Compound, Method, ΔE_f [eV atom⁻¹]
kesterite-type copper zinc germanium sulfide, HSE, -0.59